First-principles data

With rev-vdW-DF2, we obtain for O in place of one Nb atom 2.2 Å below the Nb(110) surface (O relaxes off the site) (remark: metastable, as a structure with a displaced host atom lies lower) a vertical position of O above the clean surface's outermost atoms of -3.33 Å, an off-center displacement of O of 1.49 Å, a nearest O–Nb separation of 2.12 Å, a Bader effective charge of O of -1.28 e and a maximum atomic displacement d$_{max}$ in the host of 0.31 Å.
Calculations on the gas-phase dissociative ionization e⁻ + FeF(CO)2 → Fe(CO)2 + F⁺ + 2 e⁻ with B2GP-PLYP-D3(BJ)//ωB97X-D3(BJ) (remark: not checked against measurements; the double hybrid and the other functionals disagree; a ground state's spin is unsure; spin-contaminated) yield an E$_{th}$ (thermochemical, 0 K) of 21.55 eV.